First-principles data

ScCrH₂ (Pmmm), -1% uniaxial deformation along [001] by GGA-PBEsol -> cell parameter a 2.976 Å, b 3.198 Å, c lattice constant 4.190 Å, D_calc 4.121 g/cm³, mean nearest-neighbour distance 1.811 Å, shortest H–neighbor distance in the first coordination shell 1.756 Å
Si2CGe (P3m1), +1.6% uniaxial strain along [11-20] by GGA-PBEsol -> cell parameter a 3.425 Å, c lattice constant 11.75 Å, D_calc 3.867 g/cm³, mean nearest-neighbour distance 2.053 Å, shortest Si–neighbor distance in the first coordination shell 1.895 Å, longest center-to-vertex distance in the Si coordination polyhedron 2.341 Å
GaAlAsSb (P3m1) by GGA-PBE -> cell parameter a 4.210 Å, c lattice constant 6.950 Å, D_calc 4.566 g/cm³, mean nearest-neighbour distance 2.545 Å, shortest Al–neighbor distance in the first coordination shell 2.544 Å, longest center-to-vertex distance in the Al coordination polyhedron 2.703 Å
LaPt₄In (F4̄3m) by GGA-PBEsol -> cell parameter a 7.635 Å, D_calc 15.43 g/cm³, mean nearest-neighbour distance 2.845 Å, shortest Pt–neighbor distance in the first coordination shell 2.685 Å, longest center-to-vertex distance in the Pt coordination polyhedron 2.714 Å
SiGe₃O₈ (Immm) by GGA-PBE -> cell parameter a 5.710 Å, b 6.244 Å, c lattice constant 6.267 Å, D_calc 5.559 g/cm³, mean nearest-neighbour distance 1.846 Å, shortest O–neighbor distance in the first coordination shell 1.797 Å
CsLiTa₂O₆ (Fm3̄m) by GGA-PBEsol -> cell parameter a 8.044 Å, D_calc 7.629 g/cm³, mean nearest-neighbour distance 2.177 Å
cubic zirconium dioxide (Fm3̄m) by GGA-PBE -> cell parameter a 5.117 Å, D_calc 6.110 g/cm³, mean nearest-neighbour distance 2.216 Å; vs experiment: a = 5.08 Å (fluorite), density 5.89 g/cm³ (cubic, single crystal, synthetic gem cubic zirconia)
CeRh2P2 (P4/nmm) by GGA-PBEsol -> cell parameter a 4.109 Å, c lattice constant 9.414 Å, D_calc 8.524 g/cm³, mean nearest-neighbour distance 2.495 Å